Simulation summary

1. melt-quenched amorphous TaLaHfOx (Ta:La:Hf = 39:33:28): r²SCAN+rVV10 (remark: a learned potential made the glass; this method failed its lab check; its conductivities tend to be low) harmonic (Allen-Feldman) thermal conductivity at 600 K 0.803 W/(m K)
2. melt-quenched amorphous Ge–Si–As–Se (9 at.% Ge, 29 at.% Si, 27 at.% As and 35 at.% Se): r²SCAN+rVV10 (remark: a learned potential made the glass; this method failed its lab check; its conductivities tend to be low) harmonic (Allen-Feldman) thermal conductivity at 100 K 0.157 W/(m K), harmonic (Allen-Feldman) thermal conductivity at 150 K 0.171 W/(m K), harmonic (Allen-Feldman) thermal conductivity at 200 K 0.178 W/(m K), harmonic (Allen-Feldman) thermal conductivity at 250 K 0.181 W/(m K), harmonic (Allen-Feldman) thermal conductivity at 400 K 0.186 W/(m K), harmonic (Allen-Feldman) thermal conductivity at 500 K 0.188 W/(m K)
3. melt-quenched amorphous AlSiPOx (Al:Si:P = 51:37:12): r²SCAN+rVV10 (remark: a learned potential made the glass; this method failed its lab check; its conductivities tend to be low) harmonic (Allen-Feldman) thermal conductivity at 100 K 0.456 W/(m K), harmonic (Allen-Feldman) thermal conductivity at 150 K 0.655 W/(m K), harmonic (Allen-Feldman) thermal conductivity at 200 K 0.800 W/(m K), harmonic (Allen-Feldman) thermal conductivity at 250 K 0.905 W/(m K), harmonic (Allen-Feldman) thermal conductivity at 400 K 1.09 W/(m K), harmonic (Allen-Feldman) thermal conductivity at 500 K 1.16 W/(m K)
4. melt-quenched amorphous TaTiOx (Ta:Ti = 91:9): r²SCAN+rVV10 (remark: a learned potential made the glass; this method failed its lab check; its conductivities tend to be low) harmonic (Allen-Feldman) thermal conductivity at 600 K 0.813 W/(m K)
5. melt-quenched amorphous Si-Ca-O-N (cation ratio Si:Ca = 66:34, N/(N+O) = 0.26): r²SCAN+rVV10 (remark: a learned potential made the glass; this method failed its lab check; its conductivities tend to be low) harmonic (Allen-Feldman) thermal conductivity at 600 K 1.07 W/(m K)
6. melt-quenched amorphous Si-Mg-O-N (cation ratio Si:Mg = 87:13, N/(N+O) = 0.8): r²SCAN+rVV10 (remark: a learned potential made the glass; this method failed its lab check; its conductivities tend to be low) harmonic (Allen-Feldman) thermal conductivity at 100 K 0.484 W/(m K), harmonic (Allen-Feldman) thermal conductivity at 150 K 0.781 W/(m K), harmonic (Allen-Feldman) thermal conductivity at 200 K 1.01 W/(m K), harmonic (Allen-Feldman) thermal conductivity at 250 K 1.18 W/(m K), harmonic (Allen-Feldman) thermal conductivity at 400 K 1.49 W/(m K), harmonic (Allen-Feldman) thermal conductivity at 500 K 1.59 W/(m K)
7. melt-quenched amorphous Zr-Y-O-N (cation ratio Zr:Y = 88:12, N/(N+O) = 0.23): r²SCAN+rVV10 (remark: a learned potential made the glass; this method failed its lab check; its conductivities tend to be low) harmonic (Allen-Feldman) thermal conductivity at 600 K 1.16 W/(m K)
8. melt-quenched amorphous SiCaPOx (Si:Ca:P = 50:40:10): r²SCAN+rVV10 (remark: a learned potential made the glass; this method failed its lab check; its conductivities tend to be low) harmonic (Allen-Feldman) thermal conductivity at 100 K 0.441 W/(m K), harmonic (Allen-Feldman) thermal conductivity at 150 K 0.584 W/(m K), harmonic (Allen-Feldman) thermal conductivity at 200 K 0.674 W/(m K), harmonic (Allen-Feldman) thermal conductivity at 250 K 0.735 W/(m K), harmonic (Allen-Feldman) thermal conductivity at 400 K 0.838 W/(m K), harmonic (Allen-Feldman) thermal conductivity at 500 K 0.875 W/(m K)
9. melt-quenched amorphous Si-La-O-N (cation ratio Si:La = 75:25, N/(N+O) = 0.67): r²SCAN+rVV10 (remark: a learned potential made the glass; this method failed its lab check; its conductivities tend to be low) harmonic (Allen-Feldman) thermal conductivity at 600 K 1.03 W/(m K)
10. melt-quenched amorphous As–Te (41 at.% As and 59 at.% Te): r²SCAN+rVV10 (remark: a learned potential made the glass; this method failed its lab check; its conductivities tend to be low) harmonic (Allen-Feldman) thermal conductivity at 600 K 0.130 W/(m K)
11. melt-quenched amorphous BiGeTeOx (Bi:Ge:Te = 44:5:51): r²SCAN+rVV10 (remark: a learned potential made the glass; this method failed its lab check; its conductivities tend to be low) harmonic (Allen-Feldman) thermal conductivity at 100 K 0.278 W/(m K), harmonic (Allen-Feldman) thermal conductivity at 150 K 0.351 W/(m K), harmonic (Allen-Feldman) thermal conductivity at 200 K 0.402 W/(m K), harmonic (Allen-Feldman) thermal conductivity at 250 K 0.438 W/(m K), harmonic (Allen-Feldman) thermal conductivity at 400 K 0.497 W/(m K), harmonic (Allen-Feldman) thermal conductivity at 500 K 0.515 W/(m K)
12. amorphous Ti84Zr16 oxide: r²SCAN+rVV10 (remark: a learned potential made the glass; this method failed its lab check; its conductivities tend to be low) harmonic (Allen-Feldman) thermal conductivity at 100 K 0.532 W/(m K), harmonic (Allen-Feldman) thermal conductivity at 150 K 0.791 W/(m K), harmonic (Allen-Feldman) thermal conductivity at 200 K 0.981 W/(m K), harmonic (Allen-Feldman) thermal conductivity at 250 K 1.12 W/(m K), harmonic (Allen-Feldman) thermal conductivity at 400 K 1.33 W/(m K), harmonic (Allen-Feldman) thermal conductivity at 500 K 1.40 W/(m K)